Calculated properties

At the RPBE level, ScAlO3 perovskite in Pnma, orthorhombic shows a bulk elastic modulus of 191 GPa. Experiment gives it a bulk modulus of 218 GPa (orthorhombic perovskite, 298 K).

At the optB88-vdW level, chalcopyrite CdSiP2 shows a bulk elastic modulus of 76 GPa. As measured, CdSiP2 (I-42d) has a bulk modulus of 97 GPa (chalcopyrite).